Computed values

Crystal, Space group, System, Theory, Remark, Result
Ag3AuCa2Ge2S8, "P2, No. 3", -, DFT-r2SCAN, -, ρ 4.688 g/cm3; mean distance to the closest neighbouring atom 2.367 Å; length of lattice vector a 6.825 Å; lattice parameter b 7.163 Å; lattice parameter c 7.286 Å; angle between the a and c axes of the conventional cell 94.54 deg
GeSi, "R3, No. 146", "H_i^{0}, 48-atom cell", DFT-PBEsol, -, calculated energy gap between occupied and unoccupied states 0.000 eV
AsBr6KLi2, "R-3, No. 148", "(11-20)-oriented surface, 13.4 Å film", DFT-r2SCAN, doubtful: it includes the strain energy of another functional's geometry, surface formation energy 0.16 J/m²
ScNiSi3, Cmmm, "(100) surface, 7.6 Å film", BEEF-vdW, doubtful: it includes the strain energy of another functional's geometry, surface formation energy 1.51 J/m²
NiCu5, P-3m1, "(10-10) surface, 4.3 Å film", HISS, -, average DOS within approximately ±0.2 eV of the Fermi level 0.215 states/eV per atom; electron spin polarization in an energy window around EF -2.24 %; maximum local spin moment 0.970 μB
CsKS, "P4/nmm, No. 129", "(100)-oriented surface, 12.6 Å film", DFT (LDA), doubtful: it includes the strain energy of another functional's geometry, surface formation energy 0.29 J/m²
cobalt phosphorus trisulfide, "C2/m, No. 12", "nanosheet, 2 layers", rev-vdW-DF2, -, electron affinity χ 5.00 eV
antiperovskite Ba3OSn, -, -, AM05, -, polycrystalline longitudinal elastic wave velocity vl 3.686 km s⁻¹; polycrystalline shear wave velocity 2.207 km s⁻¹; Debye characteristic temperature from elastic data 229.0 K